Simulation summary

Crystal; System; Method; Remark; Principal ²⁷Al hyperfine value (smallest in size) [MHz]; Principal ²⁷Al hyperfine value (middle in size) [MHz]; Principal ²⁷Al hyperfine value (largest in size) [MHz]
aluminum nitride AlN; (H_i + Ti_Al) complex, charge -2, spin 1, about Cs symmetry, nucleus: Al with 4 N at 1.84 to 1.93 Å, 3.04 Å from the atom with the most spin, mean of 2 alike; HSE06 hybrid DFT; the isotropic part lacks core polarization; -0.06; -2.63; -3.18
α-Al2O3; aluminum-site vanadium, charge 0, spin 1, about C3 symmetry, nucleus: Al with 6 O at 1.85 to 1.97 Å, 2.81 Å from the atom with the most spin, mean of 3 alike; HSE06 hybrid DFT; the isotropic part lacks core polarization; 1.75; 1.78; 4.35